At the r2SCAN meta-GGA level, GaAlN2 (space group R3m) (+3% isotropic strain within the (11-20) plane) shows a lowest optical phonon at the zone centre (negative if imaginary) of 182.5 cm⁻¹. At the DFT (PBEsol) level, zinc-blende ZnSe (space group F-43m) (+2.4% biaxial strain in the (001) plane) shows a lowest optical phonon at the zone centre (negative if imaginary) of 200.1 cm⁻¹. At the PET-OMat-S (machine-learned potential) level, GeSi3 (space group P3m1) shows a lowest optical phonon at the zone centre (negative if imaginary) of 92.24 cm⁻¹. At the MACE-MPA-0 (machine-learned potential) level, Ba3CaN2O (space group P4/mmm) shows a lowest optical phonon at the zone centre (negative if imaginary) of -34.37 cm⁻¹. At the r²SCAN+D3(BJ)-ATM level, HgO (space group P3221) (+0.75% uniaxial strain along [1-100]) shows a lowest optical phonon at the zone centre (negative if imaginary) of 39.17 cm⁻¹, a mean electronic relative permittivity of 5.476 and a long-wavelength refractive index (mean over directions) of 2.340. In the lab, unstrained HgO (phase not stated) shows a refractive index of 2.37 (at 589 nm, lower of two listed values). According to MACE-MPA-0 (machine-learned potential), BaAg5 (space group P6/mmm) (with the lattice vectors of BaSn5) has a lowest optical phonon at the zone centre (negative if imaginary) of -50.30 cm⁻¹. According to DFT (PBE), MgGeN2 (magnesium germanium nitride) (space group R3m) (under 10 GPa pressure) has a lowest optical phonon at the zone centre (negative if imaginary) of 145.5 cm⁻¹. At the DFT (PBE) level, Na4LiBr5 (space group I4/mmm) (+1% strain applied along the [001] axis) shows a lowest optical phonon at the zone centre (negative if imaginary) of -99.76 cm⁻¹ and a mean electronic relative permittivity of 2.910. At the MACE-MPA-0 (machine-learned potential) level, KBaFe4As4 (space group C2/m) shows a lowest optical phonon at the zone centre (negative if imaginary) of 76.71 cm⁻¹. According to DFT (PBE), TiAl2 (space group Fm-3m) has a lowest optical phonon at the zone centre (negative if imaginary) of 233.8 cm⁻¹. At the DFT (PBEsol) level, ScGaGeSiO7 (space group P1) (-3% isotropic strain within the (001) plane) shows a lowest optical phonon at the zone centre (negative if imaginary) of 115.2 cm⁻¹, a mean electronic relative permittivity of 3.770 and a long-wavelength refractive index (mean over directions) of 1.942. According to DFT (PBE), WO3 (tungstic oxide) (space group Cmcm) (applied [001]–[100] shear of +4.5%) has a lowest optical phonon at the zone centre (negative if imaginary) of 64.12 cm⁻¹. At the PET-MAD-S 1.6 (machine-learned potential) level, Ag3Bi2PSe6 (space group P-3m1) shows a lowest optical phonon at the zone centre (negative if imaginary) of -189.4 cm⁻¹. At the GFN1-xTB (tight binding) level, osbornite (titanium mononitride) (-2% strain applied along the [001] axis) shows a lowest optical phonon at the zone centre (negative if imaginary) of 271.8 cm⁻¹. According to SevenNet-l3i5 (machine-learned potential), FePd3B2 (space group Fmm2) (remark: not the ground state) has a lowest optical phonon at the zone centre (negative if imaginary) of -163.8 cm⁻¹. According to PET-OMat-S (machine-learned potential), BaSrPCl (space group P4/mmm) has a lowest optical phonon at the zone centre (negative if imaginary) of 45.25 cm⁻¹. At the DFT (PBE) level, LaGe2TaO8 (space group I-4m2) (on the lattice of LaSi2TaO8) shows a lowest optical phonon at the zone centre (negative if imaginary) of -85.72 cm⁻¹, a mean electronic relative permittivity of 4.447, a long-wavelength refractive index (mean over directions) of 2.109 and a birefringence (extraordinary less ordinary index) of 0.096. At the PET-OMAD-S (machine-learned potential) level, ScCu2 (space group I4/mmm) (under 10 GPa pressure) shows a lowest optical phonon at the zone centre (negative if imaginary) of 192.0 cm⁻¹. According to optB88-vdW, WHfSe4 (space group P-6m2) has a lowest optical phonon at the zone centre (negative if imaginary) of 17.74 cm⁻¹. At the DFT (PBEsol) level, a two-dimensional structure of BO2N (uniaxial strain ε_yy = -1%, y in-plane and ⊥ shortest lattice vector) shows a lowest optical phonon at the zone centre (negative if imaginary) of 211.1 cm⁻¹. According to SevenNet-l3i5 (machine-learned potential), LiHTa2O6 (space group R3) has a lowest optical phonon at the zone centre (negative if imaginary) of -1388 cm⁻¹. At the DFT (PBEsol) level, wurtzite gallium(III) arsenide (space group P63mc) shows a lowest optical phonon at the zone centre (negative if imaginary) of 53.11 cm⁻¹. At the DFT (PBEsol) level, TaSbO5 (space group P2/m) shows a lowest optical phonon at the zone centre (negative if imaginary) of -91.20 cm⁻¹, a mean electronic relative permittivity of 4.905 and a long-wavelength refractive index (mean over directions) of 2.215. According to DFT-LDA, moschelite (mercury(I) iodide) has a lowest optical phonon at the zone centre (negative if imaginary) of 25.88 cm⁻¹.